First-principles data

Formula  Symmetry  Case  Theory  Remark  Result  experimental value
LaPtAl  Pnma, orthorhombic  zinc incorporated on the platinum sublattice (Zn_Pt), 1/8 substitution  r2SCAN meta-GGA  -  unit-cell edge length a 7.399 Å; cell parameter along the b axis 4.539 Å; lattice parameter c 7.821 Å; average distance from the dopant site to its 9 nearest neighbors 3.005 Å; volume change per atom 0.512 %  -
La2Pt4Ga3Si  C222  -  r2SCAN meta-GGA  doubtful: a reported test of magnetic order or of stability may not show what is said of it  unit-cell edge length a 5.941 Å; cell parameter along the b axis 6.434 Å  -
Y2SnN  R-3m  -  r2SCAN meta-GGA  -  unit-cell edge length a 3.550 Å; lattice parameter c 22.83 Å  -
InSbSeTe2  -  sheet  HSE06 hybrid DFT  -  unit-cell edge length a 4.191 Å; out-of-plane distance between the outermost atoms 6.726 Å  -
AgCu2  C2/m  Pt substituting for Ag (13-fold site), 1 in 12  GGA-PBEsol  -  unit-cell edge length a 3.925 Å; cell parameter along the b axis 3.909 Å; lattice parameter c 15.46 Å; average distance from the dopant site to its 13 nearest neighbors 2.798 Å; volume change per atom -0.418 %  -
TiMoGe4  C2/m  -  r2SCAN meta-GGA  -  unit-cell edge length a 8.995 Å; cell parameter along the b axis 3.312 Å; lattice parameter c 6.713 Å  -
beta-Ti3Au  Pm-3n, cubic  -  GGA-PBEsol  -  unit-cell edge length a 5.038 Å  a = 5.096 Å (A15, X-ray diffraction)
Hf6CoZn2  P-62m, hexagonal  -  r2SCAN meta-GGA  -  unit-cell edge length a 7.769 Å; lattice parameter c 3.249 Å  -
Hg2Zn5Te7  R3m, rhombohedral  -  r2SCAN meta-GGA  -  unit-cell edge length a 4.408 Å; lattice parameter c 75.98 Å  -
La2Ir4CuP3  P-4m2, tetragonal  arsenic incorporated on the phosphorus sublattice (As_P) (5-fold site), 1/9 substitution  r2SCAN meta-GGA  -  unit-cell edge length a 4.156 Å; lattice parameter c 9.914 Å; average distance from the dopant site to its 5 nearest neighbors 2.543 Å; volume change per atom 0.888 %  -
TaCoNiAl  F-43m, cubic  -  r2SCAN meta-GGA  -  unit-cell edge length a 5.912 Å; density ρ 10.46 g/cm^3; average nearest-neighbour interatomic distance 2.560 Å; minimum interatomic distance 2.560 Å  -
Ra2PbTeO6  Fm-3m, cubic  aluminum incorporated on the lead sublattice (Al_Pb), 1/4 substitution  r2SCAN meta-GGA  -  unit-cell edge length a 8.625 Å; average distance from the dopant site to its 6 nearest neighbors 2.119 Å; volume change per atom -4.349 %  -
Ca3SiO  Imma, orthorhombic  indium incorporated on the calcium sublattice (In_Ca) (11-fold site), 1/18 substitution  r2SCAN meta-GGA  -  unit-cell edge length a 6.607 Å; cell parameter along the b axis 9.448 Å; lattice parameter c 6.665 Å; average distance from the dopant site to its 2 nearest neighbors 2.544 Å; volume change per atom 0.285 %  -
Si7C2Ge5  C2, monoclinic  gallium incorporated on the silicon sublattice (Ga_Si) (site 2 of 4), dopant: Ga, 3.57%  r2SCAN meta-GGA  -  unit-cell edge length a 11.56 Å; cell parameter along the b axis 5.233 Å; lattice parameter c 8.171 Å; average nearest-neighbor distance at the doped site 2.063 Å; volume change per atom 0.393 %  -
Cu2ZnPbSe4  Fmm2, orthorhombic  -  GGA-PBEsol  -  unit-cell edge length a 8.130 Å; cell parameter along the b axis 8.125 Å; lattice parameter c 11.35 Å; density ρ 6.342 g/cm^3; average nearest-neighbour interatomic distance 2.437 Å; mean bond length at the Zn site for 4-fold coordination 2.447 Å  -
Y2ZrRh3  P-3m1  -  r2SCAN meta-GGA  -  unit-cell edge length a 4.742 Å; lattice parameter c 5.911 Å; density ρ 8.333 g/cm^3; average nearest-neighbour interatomic distance 2.841 Å; minimum interatomic distance 2.819 Å  -